{"formula": "amorphous-phase InGaZnO4", "case": "Ga atom (bonded to 4 O at 1.81 to 1.87 Å) (the higher in coupling of 2 such), non-defective cell, melt-quench realization 4", "xc": "HSE06 on r2SCAN geometries", "remark": "such values missed their lab check; a learned potential made the glass", "quadrupole coupling C_Q of ⁷¹Ga [MHz]": 17.9}